| compound | theory | remark | activation barrier from the separately adsorbed reactants [eV] |
|---|---|---|---|
| cyclo[CCH2CHCHCCHCHCH]_ad + O_ad → cyclo[CCHCHCHCCHCHCH]_ad + OH_ad on the (100) surface of Rh | r2SCAN+rVV10//rev-vdW-DF2 | the same calculation in rev-vdW-DF2 missed its lab check | 1.12 |